the calculation of canting by spin-orbit coupling (symmetry alone) gives La3BeCrS7 (P6_3) a magnetic canting angle θ of 0.00 deg, a net canted moment per magnetic ion of 0.000 μ_B and a μ_0M of the weak FM component of 0 mT. r2SCAN+U with spin-orbit coupling gives orthorhombic lanthanum iron oxide (Pnma) a magnetic canting angle θ of 0.42 deg and a net canted moment per magnetic ion of 0.034 μ_B.